DFT results

formula	space group	case	method	remark	A_iso(¹³C) [MHz]	b(¹³C) (where A∥ = a + 2b) [MHz]	integrated spin magnetization in the atom's Voronoi volume [electrons]
carbon	Fd-3m	divacancy (V_C–V_C), charge -1, spin 1/2, about Cs symmetry, nucleus: C with 4 C at 1.54 to 1.55 Å, 2.46 Å from the atom with the most spin, mean of 4 alike	DD-PBE0 on HSE06 geometries	may be spin-contaminated	26.6	3.47	0.027